Calculated properties

formula, space group, case, functional, remark, mean electron effective mass [m_e]
monoclinic Al₃V₃N₈, "Pm, No. 6", +0.5% isotropic strain within the (100) plane, PBEsol, doubtful, 1.33
monoclinic Ge₄SSe₂Te, "Cm, No. 8", -, LDA, -, 0.24
monoclinic Cd₄P₆ICl, "C2, No. 5", -1.6% isotropic strain within the (010) plane, GLLB-SC, -, 0.33
rhombohedral GeSi₆, "R3m, No. 160", -1% isotropic strain within the (0001) plane, TPSS, doubtful: a label or description may not fit the structure that was computed, 0.26
NaLaTi2O6, I-42m, -, PBE, doubtful, 0.79
molybdenum(IV) telluride, -, "nanosheet, -0.8% in-plane uniaxial strain perpendicular to the shortest lattice vector", PBEsol, doubtful, 0.54
Ta3VO10, Cm, -, PBEsol, doubtful, 0.72
rhombohedral LaSb₅O₁₂, "R-3m, No. 166", "(0001) in-plane biaxial strain of +1.5%, no out-of-plane cell relaxation", LDA, -, 1.27